formula	symmetry	case	method	result
orthorhombic SrAu2SnSe4	I222, no. 23	-	HSE06 + SOC	intrinsic σ/τ at 600 K 1.4e-05 ×10¹⁸ per Ω m s; intrinsic σ/τ at 900 K 0.0017 ×10¹⁸ per Ω m s
Sr7Os4O19	C2/m	at 600 K	r2SCAN	lattice thermal conductivity 1.2 W/(m·K); κL (isotopically pure) 1.2 W/(m·K); lattice contribution to the thermal conductivity with 100 nm grains 1.1 W/(m·K); thermal diffusivity of the lattice 0.40 mm²/s; constant-volume volumetric heat capacity ρc_v 2.99 MJ/(m³ K); heat-capacity-weighted mean anharmonic linewidth relative to frequency (%) 6.7